With LDA, we obtain for AlB2-type ThAl2(0001) surface a surface energy of 1.77 J/m². With r2SCAN, we obtain for interstitial Cl in Ca3Pt3Ga (Cmcm) a binding energy of one added Cl atom of 1.50 eV, a volume that one added Cl atom takes up of 23.3 Å³ and a change of the cell's net moment with one Cl atom added of 0.00 μB.